We ran r2SCAN+rVV10 on orthorhombic K2NaCaBr5 (Cmc21, no. 36) and found that its absolute value of the nuclear quadrupole coupling constant of calcium is 1.17 MHz and its Ca NQR frequency ν_NQR (highest line) is 0.227 MHz.